Calculated properties

| crystal | symmetry | case | functional | remark | work function [eV] |
|---|---|---|---|---|---|
| SrNi₂Si₂ | I4/mmm | (101)-oriented surface, 11.2 Å slab | HSE06 | - | 4.37 |
| Sc₂Ag₃ | I4/mmm | (110)-oriented surface, 7.4 Å slab | r2SCAN | - | 3.90 |
| LiScIrSb | F-43m | (110) surface, 11.3 Å film | r2SCAN | - | 2.56 |
| Ba6NO3F2 | C2/m | (010) surface, 5.9 Å film | vdW-DF-C09 | doubtful | 0.04 |
| HfZrAg | I4mm | (110)-oriented surface, 9.0 Å slab | PBEsol | - | 3.83 |
| VMo4 | C2/m | (010) surface, 8.7 Å film | r²SCAN+SOC | - | 4.57 |
| PtSnTe | Pca2₁ | (100)-oriented surface, 6.5 Å slab | r2SCAN | - | 4.40 |
| SnGeBi4Te8 | - | Zr substituting for Bi (site 2 of 2) in a sheet, 1 in 8 | N12 | doubtful | 3.82 |
| MgZr | P4/nmm | (101)-oriented surface, 8.7 Å slab | LDA | - | 3.78 |
| Sr3RhN3 | P63/m | (0001) surface, 10.5 Å film | PBEsol | - | 2.89 |
| CaMg₅Cu₂ | Immm | (010)-oriented surface, 12.3 Å slab | r2SCAN | - | 3.39 |
| MnAsSe₄ | - | point defect Ti(Mn) in a sheet, dopant: Ti, 25% | HISS | doubtful: this k-mesh is coarse for a metal | 5.67 |
| Ca₃Pd₂In₃Ge | P6̄2m | (101̄0)-oriented surface, 6.6 Å slab | r2SCAN | - | 2.95 |
| Ti₈Ta | I4/mmm | (110)-oriented surface, 6.1 Å slab | r²SCAN+D3(BJ)-ATM | - | 4.08 |
| YAu₄Zn₃ | R3̄m | (101̄0)-oriented surface, 3.8 Å slab | r2SCAN | - | 4.34 |
| Ti5Ga3 | I4/mcm | (101) surface, 11.1 Å film | PBEsol | - | 3.94 |
| Ca₂PF | Pmmn | (100)-oriented surface, 9.6 Å slab | MGGAC | doubtful | 3.52 |
| HfTiAg₂ | P4mm | (110)-oriented surface, 7.1 Å slab | r2SCAN | - | 4.27 |
| Cu5In | Cmmm | (100) surface, 7.6 Å film | vdW-DF-C09 | - | 4.43 |
| YbHg2 | P6/mmm | (10-11) surface, 10.6 Å film | r2SCAN | - | 3.50 |
| Mo₄Cr₅ | I4/mmm | (110)-oriented surface, 18.9 Å slab | r2SCAN | - | 4.70 |
| PtSbAs | P213 | (001) surface, 15.6 Å film | revTPSS | - | 4.91 |
| HoCuAs₂ | P4/nmm | (100)-oriented surface, 3.9 Å slab | PBEsol | - | 4.50 |
| Hf3RhCo2Al3 | - | (10-10) film, about 12 Å thick (on the ordered crystal's own axes), with Zr for the outermost Hf | PBEsol | - | 3.89 |
| Zr₂Ti₄MoN₇ | C2/m | (100)-oriented surface, 9.6 Å slab | PBEsol | - | 3.07 |
| TiAuZn₂ | F4̄3m | (110)-oriented surface, 11.0 Å slab | HSE06 | - | 4.43 |
| TaPt5 | - | (110) film, about 14 Å thick ({311} on the underlying cubic axes) | HSE06 | - | 5.34 |
| CoPdNi | C2/m | (100)-oriented surface, 10.6 Å slab | PBEsol | - | 4.88 |
| Mg₃ZrPt₂ | Pmc2₁ | (110)-oriented surface, 3.7 Å slab | PBEsol | - | 3.89 |
| Zr₂AgAl₂ | P4/mbm | (100)-oriented surface, 16.6 Å slab | r²SCAN+SOC | - | 3.79 |
| MgSc₃Ir₂ | - | (110) film, approximately 9 Å thick, indexed in the unit cell of the ordered structure | HISS | doubtful: this k-mesh is coarse for a metal | 3.88 |
| ScNbGe | - | (001) film, about 7 Å thick (on the ordered crystal's own axes), with La for the outermost Sc | HSE06 | - | 2.63 |